Simulation summary

Calculations on HfPdPb [Pnma] with r²SCAN yield a mass density of 12.91 g cm⁻³, a mean nearest-neighbour (NN) spacing of 2.739 Å, a lattice constant a of 6.994 Å, a cell length b of 3.982 Å, a length of lattice vector c of 9.093 Å and an average nearest-neighbor distance at the 9-coordinate Pd site of 2.938 Å.
With r²SCAN, we obtain for cubic Co3W [Pm-3n, cubic] a mass density of 12.64 g cm⁻³, a mean nearest-neighbour (NN) spacing of 2.347 Å, a lattice constant a of 4.559 Å and an average nearest-neighbor distance at the 14-coordinate Co site of 2.649 Å.
Calculations on cubic GeH4 [I-43m, cubic] with HSE06+D3 yield a mass density of 1.619 g cm⁻³, a mean nearest-neighbour (NN) spacing of 1.523 Å and an average nearest-neighbor distance at the 4-coordinate Ge site of 1.523 Å.
Calculations on orthorhombic GaMnAu4 [Cmmm, orthorhombic] with r²SCAN yield a mass density of 15.08 g cm⁻³, a mean nearest-neighbour (NN) spacing of 2.754 Å, a lattice constant a of 4.742 Å, a cell length b of 8.987 Å, a length of lattice vector c of 4.716 Å and an average nearest-neighbor distance at the 12-coordinate Mn site of 2.908 Å.